DFT results

Compound, Symmetry, Case, Method, Mean nearest-neighbour distance [Å], Vertical distance between the film's topmost and bottommost nuclei [Å], Minimum nearest-neighbour distance [Å]
delta-WN, P-6m2, "(11-20) surface, 8.5 Å film", DFT (PBEsol), 2.122, 6.988, 2.084
(001) LiGe surface, No. 141, 5.7 Å thin film, DFT (PBEsol), 2.728, 4.319, 2.658
(100) orthorhombic dinickel germanide surface, -, 10.3 Å thin film, DFT (PBE), 2.377, 9.288, 2.330
(010) SnGeSb2Te5 surface, No. 8, 6.2 Å thin film, DFT (r2SCAN), 2.785, 3.603, 2.699
(110) ordered Al0.5Ga0.5As surface, No. 123, 5.4 Å thin film, DFT (PBE), 2.566, 3.390, 2.544
(11-20) PtIr surface, No. 166, 6.9 Å thin film, DFT (PBEsol), 2.622, 5.414, 2.565
(10-10) HfTa2C3 surface, No. 164, 11.0 Å thin film, DFT (PBEsol), 2.112, 9.763, 1.991
(110) bcc elemental tantalum surface, -, 13.9 Å thin film, DFT (PBEsol), 2.790, 11.41, 2.764
(001) rock-salt sodium bromide surface, -, 5.9 Å thin film, DFT (PBEsol), 2.915, 3.117, 2.915
TaNb2CN2, Immm, "(001) surface, 18.9 Å film", DFT (PBE), 2.163, 17.20, 2.074
(10-10) CoCu surface, No. 194, 8.6 Å thin film, DFT (PBE), 2.448, 7.706, 2.400
MoGeSi, P21/m, "(010) surface, 5.1 Å film", DFT (PBE), 2.516, 3.891, 2.435